Simulation summary

MS0 gives Pb2SnSeTe2 in P3m1, no. 156 (remark: doubtful: it includes the strain energy of another functional's geometry) a formation energy from the elements of -0.4 eV per atom.

PET-MAD-S 1.6 (machine-learned potential) gives Nb8Au(100) surface in I4/mmm, no. 139 (slab thickness = 9.7 Å) a γ_surf of 2.8 J/m².

MS-PBEl predicts that W3MoCrN5 in P3m1, no. 156 has an electronic density of states near the Fermi level (within about 0.4 eV) of 0.649 states/eV per atom.

optB88-vdW gives CuGaAl in P4/nmm, no. 129 (remark: doubtful: it includes the strain energy of another functional's geometry) a formation energy from the elements of -0.1 eV per atom.

PBEsol gives TiV2Ag4 in I4mm, no. 107 (remark: doubtful: the cell and its end members may not have kept one structure) an energy relative to the composition-weighted average of Ti3Ag4 and V3Ag4 in their I4/mmm forms of 114.6 meV per atom.

BEEF-vdW predicts that the (11-20) surface of PtCoGe in P3m1 (6.1 Å film) (remark: doubtful: it includes the strain energy of another functional's geometry) has a γ_surf of 1.2 J/m².

HSE06 predicts that a neutral Ga-site vacancy (site 2 of 7) in Ga7PAs6 in Cm, no. 8 (supercell of 28 atoms) has a calculated maximum gap around the Fermi energy of 1.253 eV and a calculated HOMO-LUMO gap of 0.000 eV.

HSE06 gives Zr3TaN in Pm-3m an atomic volume of 18 Å³/atom.

PBEsol predicts that a F-for-O substitution in La4O in Pm-3m, no. 221 (doped with 12.5% fluorine) (remark: doubtful) has an electronic density of states near the Fermi level (within about 0.4 eV) of 1.032 states/eV per atom.

HSE06+D3 predicts that ordered SnS1.2Se0.8 in C2/m, no. 12 has a mean interlayer distance of 6.220 angstrom.

vdW-DF2 gives AuZn2Ga in P4/mmm, no. 123 (remark: doubtful: it relaxed to a cell whose proportions differ from the given one's by over 8%; without LO-TO splitting) a highest phonon wavenumber at q = 0 (without LO–TO splitting) of 180 cm^-1.

HSE06 predicts that Rh2Pt7(10-10) surface in P-31m, no. 162 (slab thickness = 4.1 Å) has an electronic density of states near the Fermi level (within about 0.2 eV) of 1.148 states/eV per atom.

HSE06 gives a Mg-for-Pd substitution in L12 PdCu3 in Pm-3m, no. 221 (1 out of 8) a substitution energy E_sub of 0.2 eV.

PBEsol predicts that Ag5Cu3(100) surface in I4mm, no. 107 (slab thickness = 5.9 Å) (remark: doubtful) has an electronic density of states near the Fermi level (within about 0.2 eV) of 0.336 states/eV per atom.

HSE06 predicts that SrTaF7(010) surface in P21/m, no. 11 (slab thickness = 14.4 Å) has an average nearest-neighbour interatomic distance of 2.010 angstrom, a film thickness t from the outermost nuclear positions of 14.47 angstrom and a shortest interatomic contact of 1.853 angstrom.

r2SCAN predicts that covellite CuS has a lattice constant a of 3.771 angstrom and a cell parameter along the c axis of 16.33 angstrom. In the lab, it shows a = 3.8, c = 16.36 Å (covellite).

r²SCAN+D3(BJ) gives a neutral Sn interstitial in CsKZnSn in P21/m (32-atom cell) a calculated maximum gap around the Fermi energy of 0.321 eV and a calculated HOMO-LUMO gap of 0.321 eV.

r2SCAN gives Zr substituting for Cu in stannite Cu2ZnSiTe4 in I-42m (1 in 10) a lattice constant a of 6.009 angstrom, a cell parameter along the c axis of 12.12 angstrom, an average nearest-neighbor distance at the 4-coordinate dopant site of 2.760 angstrom and a relative change in volume per atom of 2.954 %.

PBEsol predicts that a two-dimensional structure of Mo2SSeTe2 (remark: doubtful) has an electron affinity χ of 3.8 eV.

r2SCAN gives a neutral W vacancy (site 4 of 4) in W7MoN8 in P2 (32-atom cell) an electronic density of states near the Fermi level (within about 0.4 eV) of 0.438 states/eV per atom.

vdW-DF2 gives AgCu4Al3(11-20) surface in P3m1, no. 156 (slab thickness = 6.8 Å) (remark: doubtful: it includes the strain energy of another functional's geometry) a γ_surf of 0.8 J/m².

r2SCAN predicts that IrPt3Ni3 in R-3, no. 148 has a lattice constant a of 7.035 angstrom, a cell parameter along the c axis of 13.07 angstrom, a mass density of 16.96 g/cc, an average nearest-neighbour interatomic distance of 2.569 angstrom and a shortest interatomic contact of 2.569 angstrom.

r2SCAN gives the (10-10) surface of MgIn2 in P-62m (14.5 Å film) an electron work function of 3.8 eV.

r2SCAN predicts that a vanadium-for-Si substitution in hexagonal Ti5Si3 (1 out of 12) has an electronic density of states near the Fermi level (within about 0.4 eV) of 0.727 states/eV per atom.